theta-alumina, N on the O site paired with an Al-site vacancy, charge +3, spin 1/2, on the Al site with 4 O at a mean 1.77 Å and the O site with 3 Al at a mean 1.83 Å, about Cs symmetry, nucleus: O with 4 Al at 1.82 to 2.03 Å, 3.23 Å from the atom with the most spin
functional: DFT-HSE06
¹⁷O isotropic hyperfine coupling constant: -2.29 MHz
electron–nuclear dipolar coupling constant T for ¹⁷O (A∥ = A_iso + 2T): -0.95 MHz
¹⁷O quadrupolar coupling constant CQ: -0.96 MHz
nuclear quadrupole coupling asymmetry η: 0.36
site spin magnetisation (Voronoi-cell integration): 0.004 electrons
l = 1 component of the spin population in the atom's PAW sphere: 0.003 electrons

o-hafnium oxide (space group Pca21, #29), Si on the Hf site paired with Zr on the Hf site, charge -1, spin 1/2, about C1 symmetry, nucleus: O with 1 Si at 1.68 Å and 2 Hf at 2.17 to 2.22 Å, 1.68 Å from the atom with the most spin
functional: r2SCAN on HSE06 geometries
remark: the electron may be partly the host's own; in a test radical the isotropic part was over 25% off the all-electron value
¹⁷O isotropic hyperfine coupling constant: -68.8 MHz
electron–nuclear dipolar coupling constant T for ¹⁷O (A∥ = A_iso + 2T): -10.5 MHz

beta-gallium oxide (space group C2/m, #12), Os on the Ga site, charge +1, spin 1, on the Ga site with 6 O at a mean 2.00 Å, about Cs symmetry, nucleus: O with 3 Ga at 1.90 to 2.17 Å and 1 Os at 1.98 Å, 1.98 Å from the atom with the most spin
functional: r2SCAN on HSE06 geometries
remark: in a test radical the isotropic part was over 25% off the all-electron value
¹⁷O isotropic hyperfine coupling constant: -4.95 MHz
electron–nuclear dipolar coupling constant T for ¹⁷O (A∥ = A_iso + 2T): 2.86 MHz

baddeleyite (zirconia), Mg on the Zr site paired with Ti on the Zr site, charge -1, spin 1/2, about C1 symmetry, nucleus: O with 3 Zr at 2.03 to 2.18 Å, 2.93 Å from the atom with the most spin
functional: DFT-HSE06
remark: this charge is never the stable one
¹⁷O isotropic hyperfine coupling constant: -3.61 MHz
electron–nuclear dipolar coupling constant T for ¹⁷O (A∥ = A_iso + 2T): -4.05 MHz
¹⁷O quadrupolar coupling constant CQ: -0.89 MHz
nuclear quadrupole coupling asymmetry η: 0.53
site spin magnetisation (Voronoi-cell integration): 0.022 electrons
s-projected spin magnetization within the atom's PAW sphere: 0.001 electrons

ordered Hf0.5Zr0.5O2 (space group Pc, #7), Ga on the Hf site paired with Ta on the Hf site, polar orthorhombic phase, Hf and Zr in alternate (001) planes, charge +1, spin 1/2, about C1 symmetry, nucleus: O with 2 Zr at 2.04 to 2.15 Å and 1 Hf at 2.14 Å, 2.83 Å from the atom with the most spin
functional: DFT-HSE06
remark: a lower, rearranged state exists
¹⁷O isotropic hyperfine coupling constant: -3.35 MHz
electron–nuclear dipolar coupling constant T for ¹⁷O (A∥ = A_iso + 2T): -2.86 MHz
¹⁷O quadrupolar coupling constant CQ: 2.14 MHz
nuclear quadrupole coupling asymmetry η: 0.65
site spin magnetisation (Voronoi-cell integration): 0.014 electrons
s-projected spin magnetization within the atom's PAW sphere: 0.001 electrons

quartz-type germanium dioxide, F on the O site paired with H in an interstitial position, charge +1, spin 1/2, about C1 symmetry, nucleus: O with 2 Ge at 1.75 to 1.76 Å, 1.76 Å from the atom with the most spin
functional: DFT-HSE06
remark: this charge is never the stable one
¹⁷O isotropic hyperfine coupling constant: -41.7 MHz
electron–nuclear dipolar coupling constant T for ¹⁷O (A∥ = A_iso + 2T): -20.0 MHz
¹⁷O quadrupolar coupling constant CQ: -6.74 MHz
nuclear quadrupole coupling asymmetry η: 0.77
site spin magnetisation (Voronoi-cell integration): 0.110 electrons
s-projected spin magnetization within the atom's PAW sphere: 0.005 electrons

α-quartz SiO2 (space group P3221), Mg on Si's site next to interstitial Na, charge 0, spin 1/2, about C1 symmetry, nucleus: O with 1 Si at 1.64 Å, 1 Mg at 1.97 Å and 1 Na at 2.46 Å, with the most spin
functional: DD-PBE0 on HSE06 geometries
¹⁷O isotropic hyperfine coupling constant: -72.5 MHz
electron–nuclear dipolar coupling constant T for ¹⁷O (A∥ = A_iso + 2T): -91.5 MHz
¹⁷O quadrupolar coupling constant CQ: -9.09 MHz
site spin magnetisation (Voronoi-cell integration): 0.570 electrons

antiferrodistortive strontium titanate, Ru on the Ti site, charge +2, spin 1, about C1 symmetry, nucleus: O with 1 Ti at 1.96 Å, 1 Ru at 1.97 Å and 2 Sr at 2.72 to 2.76 Å, 1.97 Å from the atom with the most spin
functional: PBEsol on HSE06 geometries
remark: some of the distortion may be the host's own
¹⁷O isotropic hyperfine coupling constant: 0.35 MHz
electron–nuclear dipolar coupling constant T for ¹⁷O (A∥ = A_iso + 2T): 3.31 MHz
¹⁷O quadrupolar coupling constant CQ: -3.67 MHz
site spin magnetisation (Voronoi-cell integration): 0.092 electrons

magnesium oxide, B on the Mg site paired with Li on the Mg site, charge +1, spin 1/2, about Cs symmetry, nucleus: O with 6 Mg at 2.09 to 2.13 Å, 2.94 Å from the atom with the most spin, mean of 2 alike
functional: r2SCAN on HSE06 geometries
remark: HSE06, which gave the structure, may spread the hole too far; in a test radical the isotropic part was over 25% off the all-electron value
¹⁷O isotropic hyperfine coupling constant: -4.20 MHz
electron–nuclear dipolar coupling constant T for ¹⁷O (A∥ = A_iso + 2T): -6.64 MHz

ZrSiO4 (space group I41/amd), F on O's site next to P on Si's site, charge -1, spin 1/2, about C1 symmetry, nucleus: O with 1 Si at 1.62 Å and 2 Zr at 2.12 to 2.33 Å, 2.33 Å from the atom with the most spin
functional: r2SCAN on HSE06 geometries
remark: this charge is never the stable one; in a test radical the isotropic part was over 25% off the all-electron value
¹⁷O isotropic hyperfine coupling constant: -8.47 MHz
electron–nuclear dipolar coupling constant T for ¹⁷O (A∥ = A_iso + 2T): -0.85 MHz

cubic Y2O3 (space group Ia-3), Ge on Y's site next to N on O's site, charge +3, spin 1/2, on the Y site with 6 O at a mean 2.28 Å, about C1 symmetry, nucleus: O with 1 N at 1.35 Å and 3 Y at 2.42 to 2.69 Å, 1.35 Å from the atom with the most spin
functional: r2SCAN on HSE06 geometries
remark: in a test radical the isotropic part was over 25% off the all-electron value
¹⁷O isotropic hyperfine coupling constant: -38.4 MHz
electron–nuclear dipolar coupling constant T for ¹⁷O (A∥ = A_iso + 2T): -41.2 MHz

zircon-type hafnium silicate, Al on the Si site paired with H in an interstitial position, charge -1, spin 1/2, about C1 symmetry, nucleus: O with 1 Si at 1.64 Å and 2 Hf at 2.15 to 2.19 Å, 2.1 Å from the atom with the most spin
functional: r2SCAN on HSE06 geometries
remark: this charge is never the stable one; in a test radical the isotropic part was over 25% off the all-electron value
¹⁷O isotropic hyperfine coupling constant: -38.2 MHz
electron–nuclear dipolar coupling constant T for ¹⁷O (A∥ = A_iso + 2T): -9.24 MHz

hexagonal La2O3 (space group P-3m1), Sc on La's site, charge +1, spin 1/2, about Cs symmetry, nucleus: O with 1 Sc at 2.01 Å and 3 La at 2.45 to 2.62 Å, 3.01 Å from the atom with the most spin, mean of 2 alike
functional: DFT-HSE06
¹⁷O isotropic hyperfine coupling constant: -5.72 MHz
electron–nuclear dipolar coupling constant T for ¹⁷O (A∥ = A_iso + 2T): -7.53 MHz
¹⁷O quadrupolar coupling constant CQ: -1.19 MHz
nuclear quadrupole coupling asymmetry η: 0.16
site spin magnetisation (Voronoi-cell integration): 0.042 electrons
s-projected spin magnetization within the atom's PAW sphere: 0.001 electrons

bixbyite In2O3 (space group Ia-3), N on O's site next to Ti on In's site, charge +3, spin 1/2, on the In site with 6 O at a mean 2.19 Å, about C1 symmetry, nucleus: O with 4 In at 2.09 to 2.30 Å, 3.24 Å from the atom with the most spin
functional: DFT-HSE06
¹⁷O isotropic hyperfine coupling constant: -2.46 MHz
electron–nuclear dipolar coupling constant T for ¹⁷O (A∥ = A_iso + 2T): -2.01 MHz
¹⁷O quadrupolar coupling constant CQ: -1.89 MHz
nuclear quadrupole coupling asymmetry η: 0.82
site spin magnetisation (Voronoi-cell integration): 0.011 electrons
l = 1 component of the spin population in the atom's PAW sphere: 0.009 electrons

wurtzite ZnO (space group P63mc), Bi on Zn's site, charge +2, spin 1/2, about C3v symmetry, nucleus: O with 4 Zn at 1.93 to 1.98 Å, 5.3 Å from the atom with the most spin, mean of 3 alike
functional: DD-PBE0 on HSE06 geometries
¹⁷O isotropic hyperfine coupling constant: -2.84 MHz
electron–nuclear dipolar coupling constant T for ¹⁷O (A∥ = A_iso + 2T): -0.69 MHz
¹⁷O quadrupolar coupling constant CQ: -0.41 MHz
site spin magnetisation (Voronoi-cell integration): 0.004 electrons